First-principles data

Q: What does transition-state theory on r2SCAN+rVV10 give for the reaction Hf(OtBu)4 → C16H35HfO4* + H* (by C-H scission; Hf(OtBu)4 = tetrakis(tert-butoxo)hafnium) at a full inhibitor layer of ethanol (bound by EtOH → C2H5O* + ½ H2; 6.7 per nm²) on bare W(110) surface (A = 1.48 nm², P = 10 Pa) (remark: not checked against measurements; a product has no bond to the surface, and might desorb; an unconfirmed saddle; assumes that the H is carried off; with estimated vibrations)?
A: The log10(net TOF / s⁻¹) at 150 °C, without competing reactions is -27.1, the log10(net TOF / s⁻¹) at 250 °C, without competing reactions is -23.3 and the log10(net TOF / s⁻¹) at 350 °C, without competing reactions is -20.7.

Q: What does transition-state theory on optB88-vdW//r2SCAN+rVV10 give for the reaction Ru(tmm)(CO)3 → Ru(tmm)(CO)2* + CO (Ru(tmm)(CO)3 = tricarbonyl(trimethylenemethane)ruthenium) at a full inhibitor layer of (dimethylamino)trimethylsilane (bound by SiMe3(NMe2) + H* → SiC3H9* + C2H7N; 2.8 per nm²), less one molecule per cell, on amorphous SiO2 surface with an OH density of 4.1 nm⁻² (A = 1.45 nm², P = 10 Pa) (remark: not checked against measurements; one patch of a glass that a learned potential made; the slab has a lower form; with estimated vibrations)?
A: The log10(net TOF / s⁻¹) at 150 °C, without competing reactions is -13.9, the log10(net TOF / s⁻¹) at 250 °C, without competing reactions is -11.6 and the log10(net TOF / s⁻¹) at 350 °C, without competing reactions is -10.0.